a-InGaZnO (In:Ga:Zn = 10:1:1), O atom (bonded to 3 In and 1 Ga at 1.85 to 2.23 Å), quenched, defect-free, sample ID 4 | HSE06 on r2SCAN geometries (remark: such values missed their lab check; a learned potential made the glass) | ¹⁷O quadrupolar coupling constant C_Q: 2.17 MHz
a-InGaZnO4 at a low density of 5.24 g/cm³, O atom (bonded to 1 In and 2 Zn at 1.94 to 2.06 Å), quenched, defect-free, sample ID 4 | r2SCAN with semicore states (remark: such values missed their lab check; a learned potential made the glass) | ¹⁷O quadrupolar coupling constant C_Q: 5.27 MHz
amorphous In-Ga-Zn oxide (In:Ga:Zn = 2:1:1), O atom (bonded to 2 Ga and 2 Zn; 2.93 Å from the defect) at interstitial H (charge +1; as a hydroxyl; nearest metals Zn at 2.3 Å, Zn at 2.3 Å, In at 2.6 Å, Ga at 2.8 Å and In at 3.0 Å) | r2SCAN meta-GGA (remark: such values missed their lab check; a learned potential made the glass) | ¹⁷O quadrupolar coupling constant C_Q: -2.30 MHz | quadrupole asymmetry parameter η: 0.86
a-In-Zn-O (cation ratio In:Zn = 1:3), O atom (bonded to 2 In and 2 Zn; 3.91 Å from the defect) at interstitial H (charge +1; as a hydroxyl; nearest metals Zn at 2.4 Å, Zn at 2.5 Å, Zn at 2.6 Å, In at 2.7 Å and Zn at 2.8 Å) | HSE06 on r2SCAN geometries (remark: such values missed their lab check; a learned potential made the glass; includes a lasting rearrangement of the glass) | ¹⁷O quadrupolar coupling constant C_Q: -2.09 MHz
a-InGaZnO (In:Ga:Zn = 4:1:1), O atom (bonded to 2 In, 1 Ga and 1 Zn at 1.99 to 2.23 Å), quenched, defect-free, sample ID 4 | HSE06 on r2SCAN geometries (remark: such values missed their lab check; a learned potential made the glass) | ¹⁷O quadrupolar coupling constant C_Q: 3.07 MHz
a-In-Zn-O (cation ratio In:Zn = 1:5), O atom (bonded to 4 Zn at 1.92 to 2.12 Å) (the lower in coupling of 2 such), quenched, defect-free, sample ID 1 | HSE06 on r2SCAN geometries (remark: such values missed their lab check; a learned potential made the glass) | ¹⁷O quadrupolar coupling constant C_Q: -1.75 MHz
a-In-Ga-O (cation ratio In:Ga = 3:1), O atom (bonded to 2 In and 1 Ga; 3.85 Å from the defect) at interstitial H (charge +1; as a hydroxyl; nearest metals In at 2.4 Å, Ga at 2.6 Å, In at 2.7 Å, In at 2.9 Å and Ga at 3.2 Å) | HSE06 on r2SCAN geometries (remark: such values missed their lab check; a learned potential made the glass) | ¹⁷O quadrupolar coupling constant C_Q: 6.13 MHz
In2O3 (amorphous), O atom (bonded to 3 In; 3.66 Å from the defect) at an O vacancy holding one H (charge +1; as H on metal; the missing O was bonded to 3 In; nearest metals In at 2.2 Å, In at 2.2 Å, In at 2.3 Å, In at 3.8 Å and In at 3.8 Å) | HSE06 on r2SCAN geometries (remark: such values missed their lab check; a learned potential made the glass) | ¹⁷O quadrupolar coupling constant C_Q: 4.74 MHz
a-InGaZnO (In:Ga:Zn = 5:1:3), O atom (neighbours Ga at 1.83 Å (which has 5 O), In at 2.10 Å (5 O), In at 2.16 Å (4 O); 3.34 Å from the defect) at an O vacancy (charge 0; the missing O was bonded to 3 In and 1 Zn; nearest metals In at 1.7 Å, In at 1.8 Å, In at 2.7 Å, Zn at 2.7 Å and In at 3.6 Å) | LAK on r2SCAN geometries (remark: such values missed their lab check; a learned potential made the glass; the sign means little, as η is near 1) | ¹⁷O quadrupolar coupling constant C_Q: 3.88 MHz | quadrupole asymmetry parameter η: 0.92
amorphous In-Ga-Zn oxide (In:Ga:Zn = 3:1:2), O atom (bonded to 2 In and 2 Zn; 2.51 Å from the defect) at an O vacancy holding one H (charge -1; as H on metal; the missing O was bonded to 3 In and 1 Zn; nearest metals Zn at 1.7 Å, In at 2.1 Å, In at 2.4 Å, In at 2.5 Å and In at 3.5 Å) | HSE06 on r2SCAN geometries (remark: such values missed their lab check; a learned potential made the glass; it may ionize in a larger cell; metals trap two of the electrons, and in HSE06 such forms are almost never as stable as charge +1) | ¹⁷O quadrupolar coupling constant C_Q: -1.72 MHz
a-InGaZnO (In:Ga:Zn = 1:3:2), O atom (bonded to 1 In and 2 Ga; 2.81 Å from the defect) at interstitial H (charge -1; as a hydroxyl; nearest metals Ga at 2.4 Å, Zn at 2.5 Å, In at 3.1 Å, Ga at 3.4 Å and Zn at 3.7 Å) | HSE06 on r2SCAN geometries (remark: such values missed their lab check; a learned potential made the glass; it may ionize in a larger cell; metals trap two of the electrons, and in HSE06 such forms are almost never as stable as charge +1) | ¹⁷O quadrupolar coupling constant C_Q: 4.50 MHz
a-InGaZnO (In:Ga:Zn = 2:2:1), O atom (bonded to 2 In and 1 Ga at 1.83 to 2.11 Å), quenched, defect-free, sample ID 8 | HSE06 on r2SCAN geometries (remark: such values missed their lab check; a learned potential made the glass) | ¹⁷O quadrupolar coupling constant C_Q: 6.35 MHz